Nb4CrFe3 (space group P4/mmm) / PET-OMat-S (machine-learned potential) / minimum optical phonon frequency ω_min at the Γ point (imaginary modes negative): 63.50 cm^-1
Mn2NbV3 (space group P4/mmm, no. 123) / DFT-r2SCAN / minimum optical phonon frequency ω_min at the Γ point (imaginary modes negative): 118.3 cm^-1
Os2Fe4GaSn (space group Amm2) / MACE-MPA-0 (machine-learned potential) / minimum optical phonon frequency ω_min at the Γ point (imaginary modes negative): 51.39 cm^-1
LiSc2Mg2 (space group I4/mmm, no. 139) / DFT-PBEsol / minimum optical phonon frequency ω_min at the Γ point (imaginary modes negative): 124.2 cm^-1
MoMgN2 (space group R-3m, no. 166) / DFT-HSE06 / minimum optical phonon frequency ω_min at the Γ point (imaginary modes negative): 169.9 cm^-1
V2ZrC2 (space group Immm, no. 71) / MACE-MPA-0 (machine-learned potential) / minimum optical phonon frequency ω_min at the Γ point (imaginary modes negative): 131.2 cm^-1
In3Cd2ZnTi (space group C2/m, no. 12) / DFT-PBEsol / minimum optical phonon frequency ω_min at the Γ point (imaginary modes negative): 18.63 cm^-1
C10H10Cl4N2Pt (space group C2/m, no. 12), under 1 GPa / HSE06+D3(BJ) / minimum optical phonon frequency ω_min at the Γ point (imaginary modes negative): 49.45 cm^-1
SnCdPb2Se4 (space group R3m, no. 160) / PET-MAD-S 1.6 (machine-learned potential) / minimum optical phonon frequency ω_min at the Γ point (imaginary modes negative): 36.08 cm^-1
ordered Hf0.5Ti0.5Br3 (space group Fm-3m, no. 225) / SevenNet-l3i5 (machine-learned potential) (remark: not the ground state) / minimum optical phonon frequency ω_min at the Γ point (imaginary modes negative): -28.80 cm^-1
GaPt6W (space group P4/mmm, no. 123) / PET-OMat-S (machine-learned potential) / minimum optical phonon frequency ω_min at the Γ point (imaginary modes negative): 67.74 cm^-1
Co5PbGe (space group P4/mmm) / HSEsol (remark: doubtful) / minimum optical phonon frequency ω_min at the Γ point (imaginary modes negative): -366.4 cm^-1
Bi2Sr3Te6 (space group R-3m, no. 166) / MACE-MPA-0+D3(BJ) (machine-learned potential) / minimum optical phonon frequency ω_min at the Γ point (imaginary modes negative): 27.83 cm^-1
CdHg5SSe5 (space group P3m1) / PET-MAD-S 1.6 (machine-learned potential) / minimum optical phonon frequency ω_min at the Γ point (imaginary modes negative): 16.88 cm^-1
GaLi3N2 (space group Ia-3, no. 206), ε_biax = -3% in the (110) plane, all other strains zero / DFT-PBEsol / minimum optical phonon frequency ω_min at the Γ point (imaginary modes negative): 157.6 cm^-1 / average high-frequency dielectric constant: 5.026 / direction-averaged n(0): 2.242
InAu4Ba2Si3 (space group P-4m2, no. 115) / HISS / minimum optical phonon frequency ω_min at the Γ point (imaginary modes negative): 41.59 cm^-1
Na6Si2O7 (space group P2/c) / SevenNet-0 (machine-learned potential) / minimum optical phonon frequency ω_min at the Γ point (imaginary modes negative): 50.99 cm^-1
IrNb5 (space group C2/m, no. 12) / PET-MAD-S 1.6 (machine-learned potential) / minimum optical phonon frequency ω_min at the Γ point (imaginary modes negative): 97.94 cm^-1
Zn8Ge (space group I4/mmm) / PET-MAD-S 1.6 (machine-learned potential) / minimum optical phonon frequency ω_min at the Γ point (imaginary modes negative): 66.30 cm^-1
CuPt2Co (space group P4/mmm, no. 123) / BEEF-vdW / minimum optical phonon frequency ω_min at the Γ point (imaginary modes negative): 80.56 cm^-1
Au6CrHf (space group P4/mmm, no. 123) / MACE-MPA-0 (machine-learned potential) (remark: not the ground state) / minimum optical phonon frequency ω_min at the Γ point (imaginary modes negative): 46.80 cm^-1
PbZrN2 (space group R-3m) / PET-OMAD-S (machine-learned potential) / minimum optical phonon frequency ω_min at the Γ point (imaginary modes negative): 19.88 cm^-1
NiCo9Ta2 (space group P4/mmm, no. 123) / SevenNet-0 (machine-learned potential) / minimum optical phonon frequency ω_min at the Γ point (imaginary modes negative): 79.75 cm^-1
CuPt4U (space group F-43m, no. 216) / PET-OMat-S (machine-learned potential) / minimum optical phonon frequency ω_min at the Γ point (imaginary modes negative): -28.85 cm^-1
Rh7Zn (space group Fm-3m, no. 225) / GFN1-xTB (tight binding) / minimum optical phonon frequency ω_min at the Γ point (imaginary modes negative): 76.46 cm^-1
Ga4Fe3Mn (space group P4/mmm, no. 123) / DFT (LDA) / minimum optical phonon frequency ω_min at the Γ point (imaginary modes negative): 103.0 cm^-1
C8O4Te2 (space group Pnnm), +2% biaxial strain in the (001) plane / r2SCAN+D3(BJ) / minimum optical phonon frequency ω_min at the Γ point (imaginary modes negative): 19.86 cm^-1
Cd4S2SeTe (space group P3m1) / DFT (LDA) / minimum optical phonon frequency ω_min at the Γ point (imaginary modes negative): 24.47 cm^-1
Ir2Mg4YSr (space group Amm2, no. 38) / MACE-MPA-0 (machine-learned potential) / minimum optical phonon frequency ω_min at the Γ point (imaginary modes negative): 56.49 cm^-1
Mg3Y3RhAgCu (space group P-6) / PET-MAD-S 1.6 (machine-learned potential) / minimum optical phonon frequency ω_min at the Γ point (imaginary modes negative): 78.57 cm^-1
SnSi3CGe3 (space group P3m1, no. 156) / PET-OMAD-S (machine-learned potential) / minimum optical phonon frequency ω_min at the Γ point (imaginary modes negative): 58.10 cm^-1
BePb4S3Se2 (space group I4/mmm) / DFT-PBEsol / minimum optical phonon frequency ω_min at the Γ point (imaginary modes negative): -310.4 cm^-1